Simulation summary

r2SCAN predicts that Ba3Bi2(PO4)4 [C2/c] has a stiffness matrix element C11 of 75.8 GPa, a stiffness matrix element C12 of 42.6 GPa, a stiffness matrix element C13 of 41.7 GPa, a stiffness matrix element C22 of 121 GPa, a stiffness matrix element C23 of 63.4 GPa and a stiffness matrix element C33 of 80.6 GPa.
r2SCAN gives Y3HfFe8 [R3m] a stiffness matrix element C11 of 182 GPa, a stiffness matrix element C12 of 84.2 GPa, a stiffness matrix element C13 of 73.1 GPa, a stiffness matrix element C33 of 193 GPa, a stiffness matrix element C44 of 46.9 GPa and a stiffness matrix element C14 of -9.3 GPa.
r2SCAN+U gives LiFe(HPO3)2 [I-42d] a stiffness matrix element C11 of 129 GPa, a stiffness matrix element C12 of 27.6 GPa, a stiffness matrix element C13 of 20.6 GPa, a stiffness matrix element C33 of 79.4 GPa, a stiffness matrix element C44 of 29.8 GPa and a stiffness matrix element C66 of 10.8 GPa.
r2SCAN predicts that Ca3Ag2Sn [P-3m1] has a stiffness matrix element C11 of 79.0 GPa, a stiffness matrix element C12 of 27.2 GPa, a stiffness matrix element C13 of 20.8 GPa, a stiffness matrix element C33 of 84.6 GPa, a stiffness matrix element C44 of 23.1 GPa and a stiffness matrix element C14 of -6.5 GPa.
r2SCAN gives V5W5Si6 [Cm] a stiffness matrix element C46 of -9.7 GPa.
r2SCAN gives Ni8BP2 [C2/m] a stiffness matrix element C44 of 85.4 GPa, a stiffness matrix element C55 of 41.9 GPa, a stiffness matrix element C66 of 50.7 GPa, a stiffness matrix element C15 of -29.5 GPa, a stiffness matrix element C25 of 23.1 GPa and a stiffness matrix element C35 of 4.0 GPa.
r2SCAN+rVV10 predicts that SiS2 [P21/c] has a stiffness matrix element C46 of -4.3 GPa.
r2SCAN+rVV10 predicts that C10H14N4O4S [Fdd2] has a stiffness matrix element C11 of 27.2 GPa, a stiffness matrix element C12 of 8.4 GPa, a stiffness matrix element C13 of 16.5 GPa, a stiffness matrix element C22 of 34.0 GPa, a stiffness matrix element C23 of 18.1 GPa and a stiffness matrix element C33 of 32.5 GPa.
r2SCAN predicts that BaRh2SnP [I4mm] has a stiffness matrix element C11 of 147 GPa, a stiffness matrix element C12 of 64.1 GPa, a stiffness matrix element C13 of 47.0 GPa, a stiffness matrix element C33 of 80.3 GPa, a stiffness matrix element C44 of 35.6 GPa and a stiffness matrix element C66 of 73.8 GPa.
r2SCAN predicts that Co2PdPt9 [P4/mmm] has a stiffness matrix element C11 of 332 GPa, a stiffness matrix element C12 of 206 GPa, a stiffness matrix element C13 of 199 GPa, a stiffness matrix element C33 of 337 GPa, a stiffness matrix element C44 of 109 GPa and a stiffness matrix element C66 of 116 GPa.
r2SCAN gives Ca2Pt7ZnP3 [I-4m2] a stiffness matrix element C11 of 239 GPa, a stiffness matrix element C12 of 125 GPa, a stiffness matrix element C13 of 132 GPa, a stiffness matrix element C33 of 242 GPa, a stiffness matrix element C44 of 53.1 GPa and a stiffness matrix element C66 of 58.3 GPa.
r2SCAN gives Mn2RhSe4 [Cm] a stiffness matrix element C46 of -0.1 GPa.
r2SCAN gives La3Ga5SiO14 (lanthanum gallium silicate) [P3] a stiffness matrix element C11 of 140 GPa, a stiffness matrix element C12 of 65.8 GPa, a stiffness matrix element C13 of 60.1 GPa, a stiffness matrix element C33 of 224 GPa, a stiffness matrix element C44 of 50.2 GPa and a stiffness matrix element C14 of 10.8 GPa.
r2SCAN+rVV10 predicts that AsI3F6 [P-1] has a stiffness matrix element C44 of 3.5 GPa, a stiffness matrix element C55 of 7.6 GPa, a stiffness matrix element C66 of 12.1 GPa, a stiffness matrix element C14 of -0.7 GPa, a stiffness matrix element C15 of 0.9 GPa and a stiffness matrix element C16 of 5.1 GPa.
r2SCAN predicts that YBi2SbO8 [Cmmm] has a stiffness matrix element C44 of 70.0 GPa, a stiffness matrix element C55 of 58.2 GPa and a stiffness matrix element C66 of 25.2 GPa.
r2SCAN+rVV10 gives SrCa2Sb2 [P-3m1] a stiffness matrix element C11 of 62.1 GPa, a stiffness matrix element C12 of 27.6 GPa, a stiffness matrix element C13 of 24.2 GPa, a stiffness matrix element C33 of 39.2 GPa, a stiffness matrix element C44 of 26.7 GPa and a stiffness matrix element C14 of -1.3 GPa.
r2SCAN+rVV10 predicts that MgCdSeS [P3m1] has a stiffness matrix element C11 of 79.9 GPa, a stiffness matrix element C12 of 48.6 GPa, a stiffness matrix element C13 of 41.5 GPa, a stiffness matrix element C33 of 87.2 GPa, a stiffness matrix element C44 of 14.1 GPa and a stiffness matrix element C14 of -0.8 GPa.
r2SCAN predicts that Ca2MgPd2 [C2/c] has a stiffness matrix element C46 of 2.1 GPa.
r2SCAN gives Cu2AuZn2 [C2/m] a stiffness matrix element C44 of 74.4 GPa, a stiffness matrix element C55 of 40.2 GPa, a stiffness matrix element C66 of 73.2 GPa, a stiffness matrix element C15 of 18.7 GPa, a stiffness matrix element C25 of -9.5 GPa and a stiffness matrix element C35 of -4.4 GPa.
r2SCAN gives Ca2Sn [Pnma] a stiffness matrix element C11 of 37.3 GPa, a stiffness matrix element C12 of 24.6 GPa, a stiffness matrix element C13 of 16.5 GPa, a stiffness matrix element C22 of 66.6 GPa, a stiffness matrix element C23 of 30.2 GPa and a stiffness matrix element C33 of 65.7 GPa.
r2SCAN predicts that Ca4Al3Ge [Pmm2] has a stiffness matrix element C11 of 79.3 GPa, a stiffness matrix element C12 of 26.5 GPa, a stiffness matrix element C13 of 24.9 GPa, a stiffness matrix element C22 of 43.1 GPa, a stiffness matrix element C23 of 31.3 GPa and a stiffness matrix element C33 of 75.0 GPa.
r2SCAN predicts that Cd5(BO3)3Cl [Cm] has a stiffness matrix element C44 of 22.9 GPa, a stiffness matrix element C55 of 31.2 GPa, a stiffness matrix element C66 of 42.1 GPa, a stiffness matrix element C15 of 15.6 GPa, a stiffness matrix element C25 of 9.0 GPa and a stiffness matrix element C35 of 5.8 GPa.
r2SCAN+U predicts that KCoPO4·H2O [Pc] has a stiffness matrix element C11 of 102 GPa, a stiffness matrix element C12 of 32.7 GPa, a stiffness matrix element C13 of 30.1 GPa, a stiffness matrix element C22 of 77.3 GPa, a stiffness matrix element C23 of 25.4 GPa and a stiffness matrix element C33 of 133 GPa.
r2SCAN predicts that YMg2Pt [Cmcm] has a stiffness matrix element C11 of 103 GPa, a stiffness matrix element C12 of 64.7 GPa, a stiffness matrix element C13 of 57.6 GPa, a stiffness matrix element C22 of 121 GPa, a stiffness matrix element C23 of 44.2 GPa and a stiffness matrix element C33 of 101 GPa.
r2SCAN gives SrCaGa4O8 [Imm2] a stiffness matrix element C11 of 148 GPa, a stiffness matrix element C12 of 54.7 GPa, a stiffness matrix element C13 of 50.0 GPa, a stiffness matrix element C22 of 171 GPa, a stiffness matrix element C23 of 74.1 GPa and a stiffness matrix element C33 of 161 GPa.
r2SCAN gives PtCu [P-6m2] a stiffness matrix element C11 of 365 GPa, a stiffness matrix element C12 of 159 GPa, a stiffness matrix element C13 of 142 GPa, a stiffness matrix element C33 of 335 GPa and a stiffness matrix element C44 of 49.8 GPa.
r2SCAN predicts that Ca3Ta2O8 [I41/a] has a stiffness matrix element C16 of 0.7 GPa.
r2SCAN predicts that AlZrSbO6 [P42nm] has a stiffness matrix element C11 of 289 GPa, a stiffness matrix element C12 of 177 GPa, a stiffness matrix element C13 of 144 GPa, a stiffness matrix element C33 of 458 GPa, a stiffness matrix element C44 of 112 GPa and a stiffness matrix element C66 of 207 GPa.
r2SCAN gives Sr6ON2F3 [C2/m] a stiffness matrix element C44 of 6.4 GPa, a stiffness matrix element C55 of 28.3 GPa, a stiffness matrix element C66 of 32.4 GPa, a stiffness matrix element C15 of -3.3 GPa, a stiffness matrix element C25 of -3.6 GPa and a stiffness matrix element C35 of -15.5 GPa.
r2SCAN predicts that Y6RhP2Se3 [C2/m] has a stiffness matrix element C46 of -6.8 GPa.
r2SCAN+rVV10 predicts that C20H28MgNa2O26 [C2/m] has a stiffness matrix element C11 of 20.2 GPa, a stiffness matrix element C12 of 9.6 GPa, a stiffness matrix element C13 of 13.5 GPa, a stiffness matrix element C22 of 99.8 GPa, a stiffness matrix element C23 of 22.3 GPa and a stiffness matrix element C33 of 42.4 GPa.
r2SCAN+U gives BaMgCo2F8 [P-1] a stiffness matrix element C11 of 80.9 GPa, a stiffness matrix element C12 of 45.9 GPa, a stiffness matrix element C13 of 48.7 GPa, a stiffness matrix element C22 of 91.7 GPa, a stiffness matrix element C23 of 44.2 GPa and a stiffness matrix element C33 of 91.7 GPa.